First-principles data

Task: estimate the r2SCAN+rVV10 result for tetragonal Ba₈Bi₅Te (I4̄, No. 82).
Answer: incompressibility 29 GPa

Task: estimate the DFT (PBEsol) result for orthorhombic Gd₃Pd₅ (Cmcm, No. 63).
Answer: incompressibility 109 GPa

Q: What does DFT (r2SCAN) give for orthorhombic ThCu₃ (Pmmn, No. 59)?
A: The incompressibility is 98 GPa.

Q: What does r2SCAN+rVV10 give for La3CuSiS7 (P63)?
A: The incompressibility is 69 GPa.

Q: What does DFT (r2SCAN) give for U2Al (C2/m)?
A: The incompressibility is 87 GPa.

Q: What does r2SCAN+rVV10 give for triclinic Tl₁₆Hg₇TaTe₁₆ (P1, No. 1)?
A: The incompressibility is 23 GPa.

Task: estimate the DFT (r2SCAN) result for tetragonal MgIrIn₄ (I4/mcm, No. 140).
Answer: incompressibility 78 GPa

Task: estimate the DFT (r2SCAN) result for tetragonal SrMgAsF (P4/nmm, No. 129).
Answer: incompressibility 53 GPa

Q: What does DFT (r2SCAN) give for Lu17Al6TaO36 (P1)?
A: The incompressibility is 178 GPa.

Q: What does DFT (r2SCAN) give for orthorhombic rubidium tetrathiomolybdate (Rb₂MoS₄) (Pnma, No. 62)?
A: The incompressibility is 16 GPa.

Task: estimate the r2SCAN+U result for rhombohedral MgFeTi(PO₄)₃ (R3c, No. 161).
Answer: incompressibility 138 GPa

Task: estimate the DFT (r2SCAN) result for V4GaN2 (Cmcm).
Answer: incompressibility 209 GPa